DFT results

Within hybrid DFT (HSE06), a Si dangling bond (backed by two Si and one Ge) with As in place of the Si near the interface of SiO2 on Si0.5Ge0.5(001) strained to Si (0.8 Å from interface 2 on the Si0.5Ge0.5 side) (remark: one site in one model; not checked against measurements) is found to have a passivation reaction energy (negative if exothermic) exchanging atoms with grey As and Si (Fermi level at mid-gap of Si0.5Ge0.5) of -1.38 eV.

a Si dangling bond (backed by three O) with As in place of the Si near the interface of SiO2 on Si0.75Ge0.25(110) strained to Si (4.3 Å into the amorphous SiO2 from interface 2) was studied in HISS (remark: one site in one model; not checked against measurements), where its passivation reaction energy (negative if exothermic) exchanging atoms with grey As and Si (Fermi level at mid-gap of Si0.75Ge0.25) equals 2.11 eV.

As substituting for the Si of a Si dangling bond with three N back-bonds near the interface of Si3N4 on the polar faces of GaN (interface 2, GaN (000-1) (N face)/amorphous Si3N4, d = 5.1 Å into the Si3N4) was studied in DFT (r2SCAN) (remark: one site in one model; not checked against measurements), where its passivation reaction energy (negative if exothermic) exchanging atoms with grey As and Si (Fermi level at mid-gap of GaN) equals 1.02 eV.